Computed values

Calculations on a free-standing (010) slab of monoclinic (P21/c) Hf$_{0.5}$Zr$_{0.5}$O$_2$ with 6 cation layers (Hf and Zr ordered on alternate planes, bare slab biaxially strained by +3%) with r2SCAN+rVV10 (remark: not checked against measurements; the k-mesh can miss a band edge) yield an average ionization potential of the two surfaces of 7.94 eV and a mean of the top- and bottom-surface EAs of 4.04 eV.